Crystal	Symmetry	System	observed	Method	Remark	Result
beta′-molybdic oxide	-	substitutional Mg impurity at the Mo site (site 1 of 2), 1/8 substitution	undoped MoO3 (α): band gap 3.0 eV (approximate, reported values vary from 2.7 to 3.2 eV)	r2SCANh	-	theoretical largest gap near E_F 1.577 eV; theoretical highest occupied to lowest unoccupied eigenvalue gap 1.577 eV; net μ_spin per cell 4 μ_B; max. atomic spin moment m_s 1.544 μ_B
tetragonal Ir2SrGe2	#139	substitutional Ag impurity at the Ir site, 1/10 substitution	-	HISS	-	D(E) averaged from about 0.4 eV below to about 0.4 eV above E_F 0.271 states/eV per atom
cubic AlPd	#198	substitutional Cr impurity at the Al site, 1/16 substitution	-	r2SCAN	-	D(E) averaged from about 0.4 eV below to about 0.4 eV above E_F 0.317 states/eV per atom; spin polarization near the Fermi level 18.36 %; net μ_spin per cell 2.907 μ_B; max. atomic spin moment m_s 3.524 μ_B
tetragonal Ga4Co3Mn (110) surface	#123	5.9 Å thick layer	-	PBEsol	doubtful: the cells may be in different spin or electronic states, so their differences needn't come from the stated change	spin polarization near the Fermi level -2.87 %